Computed values

Task: estimate the HSE06 at r2SCAN's lattice result for a magnesium substitutional on silicon (Mg<sub>Si</sub>) in β-trisilicon tetranitride [#176] (charge -2, Cs symmetry, local vibrational mode: the 3rd highest of 3, mostly of atoms other than the defect's Mg) (remark: may lie within the host's longitudinal optical band).
Answer: harmonic wavenumber 1193 cm-1

Q: What does r2SCAN+rVV10//rev-vdW-DF2 give for SiF<sub>3</sub>CH<sub>3</sub>/PtSi(011), Si-terminated, axes b < a < c (remark: the same calculation in rev-vdW-DF2 missed its lab check on binding energies)?
A: The harmonic free energy of adsorption at 10 Pa (200 °C) is 0.79 eV, the harmonic free energy of adsorption at 10 Pa (300 °C) is 1.01 eV and the harmonic free energy of adsorption at 10 Pa (400 °C) is 1.23 eV.

Q: What does ωB97M-V//r2SCAN+rVV10 give for GaEt3 adsorbed on a free monolayer of h-BN (intact molecule, surface coverage 0.74 nm^-2) (remark: not checked against measurements)?
A: The adsorption energy (negative if bound) is -0.80 eV.

Q: What does r2SCAN+rVV10 give for (1-ethyl-1,4-cyclohexadiene)(ethylbenzene)ruthenium adsorbed on a full inhibitor layer of ethanol (bound by EtOH → C2H5O* + ½ H2; 5.7 per nm²) on Ru (0001), bare (1.57 nm² of surface per supercell)?
A: The shortest distance from the molecule's H to an inhibitor's H is 2.12 Å, the height of the precursor's Ru above the undisturbed layer's top heavy atom is 3.2 Å and the net Bader charge of the adsorbed molecule is 0.01 e.